DFT results

gas-phase reaction Hf(MeCp)2(CH3)2 + SiF(OH)(OSiH3)2 → Hf(OSiF(OSiH3)2)(MeCp)2(CH3) + CH4, second reactant: a molecular model of a silanol beside a fluoride; surface modeled: silica; ωB97X-D3(BJ); length of the reacting H–O bond in the second reactant 0.96 Å; MBO of the reacting H–O bond in reactant 2 0.93
pre-reactive complex for the protonolysis reaction Si(OCH₃)(OH)₃ + H₂O → Si(OH)₄ + CH₃OH in the gas phase, singlet spin state; ωB97X-D3(BJ); r(H–O) for the bond made in the reaction 1.96 Å; MBO of the H–O bond that forms in the reaction 0.04
reactant complex for protolysis of Co(acac)2 by (CH₃)₃CNH₂ in the gas phase, releasing Hacac and leaving Co((CH₃)₃CNH)(acac), quartet; Hacac: acetylacetone (enol), acac: acetylacetonate; ωB97X-D3(BJ); r(H–O) for the bond made in the reaction 2.41 Å; MBO of the H–O bond that forms in the reaction 0.00